Calculated properties

La2RuAlO6 (R-3), -1% uniaxial strain along [0001]
functional: SevenNet-l3i5 (machine-learned potential)
strain energy per atom: 0.552 meV per atom
applied uniaxial stress (σ > 0 for tension): -1.482 GPa

antifluorite Na2Se (Fm-3m), -2% uniaxial strain along [001]
functional: DFT (LDA)
strain energy per atom: 1.280 meV per atom
applied uniaxial stress (σ > 0 for tension): -0.829 GPa

anatase-type SnO2 (I41/amd), -3% uniaxial strain along [110], other dimensions held
functional: PET-OMat-S (machine-learned potential)
strain energy per atom: 8.403 meV per atom
applied uniaxial stress (σ > 0 for tension): -6.458 GPa

MoSSe, isolated sheet, +2% equibiaxial in-plane strain
functional: optB86b-vdW
strain energy per atom: 10.81 meV per atom
mean normal membrane stress (tension positive): 2.833 N/m